- amorphous InGaZnO₄ (a-InGaZnO₄), O atom (bonded to 2 Ga and 1 Zn; 2.77 Å from the defect) at interstitial H (charge -1; as H on metal; nearest metals Ga at 1.6 Å, Ga at 2.1 Å, Zn at 3.3 Å, In at 3.3 Å and Ga at 3.3 Å): r2SCAN (remark: such values missed their lab check; a learned potential made the glass; usually not the lowest form at this charge) quadrupole coupling C_Q of ¹⁷O 3.24 MHz, field-gradient asymmetry η 0.67